First-principles data

* hydrogen interstitial close to the amorphous HfO₂/amorphous InGaZnO₄ interface, distance to interface 1 = 1.3 Å, in a-HfO₂, CN(O) = 1 at q = +1, CN(Hf) = 2 at q = -1: TASK (remark: one site in one model; shallow levels aren't counted) q for E_VBM ≤ EF ≤ E_CBM in a-InGaZnO₄ 1 e
* an O vacancy with added F near the interface of amorphous Al2O3 on amorphous InGaZnO4, 1.6 Å into the amorphous InGaZnO4 from interface 2: HISS (remark: one site in one model; shallow levels aren't counted) q for E_VBM ≤ EF ≤ E_CBM in a-InGaZnO₄ 1 e
* O vacancy with added H and F near the a-SiO₂/a-InGaZnO₄ interface (model 2), depth in a-InGaZnO₄ = 0.5 Å, relative to interface 2: r2SCAN meta-GGA (remark: one site in one model; shallow levels aren't counted) q for E_VBM ≤ EF ≤ E_CBM in a-InGaZnO₄ 2 e